First-principles data

- Mg2Pd3Zn in P4/mmm: PBEsol elastic constant C33 147.4 GPa, elastic constant C44 76.98 GPa, Poisson's ratio (Hill average) 0.310, longitudinal speed of sound in a polycrystal 4.888 km/s, transverse speed of sound in a polycrystal 2.564 km/s, elastic Debye temperature 347.0 K
- S2Sc6SeTe3 in C2/m, (010) surface plane, 5.8 Å thick: r2SCAN+SOC density of states within about 0.2 eV of the Fermi level 0.664 states/eV per atom
- FeRbSe2 in C2/c, v_{Rb}⁰ center, vs. pure elements, 32 atoms/cell: r2SCAN+rVV10 (remark: doubtful: it includes the strain energy of another functional's geometry) formation energy 3.64 eV
- AlCuNiZn in P4mm: PBEsol theoretical band gap 0.00 eV
- Cs2IrCl4Br2 in I4/mmm, (101) surface, 11.9 Å film: rMS-RPBEl (remark: doubtful: it includes the strain energy of another functional's geometry) surface energy 0.00 J/m2
- CsI3Yb in Pnma, (001) surface plane, 8.3 Å thick: r2SCAN electron affinity 1.90 eV
- ordered AlSb0.5P0.5 in P-4m2: r2SCAN volume 24.7 Å³/atom
- Zn3Zr2 in P4/mbm, (100) surface plane, 9.7 Å thick: HSE06 theoretical band gap 0.00 eV
- CaGePRh2 in I4mm: MS0 density of states within about 0.2 eV of the Fermi level 0.414 states/eV per atom
- Au16CdCu11Zn4 in C2/m: HSE06 (remark: doubtful) density of states within about 0.4 eV of the Fermi level 0.255 states/eV per atom
- AlAs2Ga3P2 in Pm: HSE06 hole mass (harmonic mean over directions) 0.250 m_e
- ordered Hf0.5Zr0.5O2 in I41/amd, (110) surface plane, 3.6 Å thick: N12 electron affinity 2.20 eV
- S2TeTl2 in Cmc21, (110) surface plane, 5.9 Å thick: r2SCAN mean distance to the nearest neighbour 2.631 Å, distance between the film's outermost nuclei 5.668 Å, shortest distance between two atoms 2.387 Å
- Pt2Sn3 in R-3c: SG4 (remark: doubtful: it includes the strain energy of another functional's geometry) formation energy -0.48 eV/atom
- Hg4SeS3 in Pm: r2SCAN+D3(BJ) mean electron effective mass 0.49 m_e
- Ba3Ru2NiO9 in P-3m1, Fe substituting for Ru, 1 in 4: r2SCAN+rVV10 (remark: not the ground state) substitution energy -0.05 eV